{"compound": "NaB5C", "space_group": "P4mm", "method": "HSE06", "computed direct gap Eg^dir [eV]": 2.11}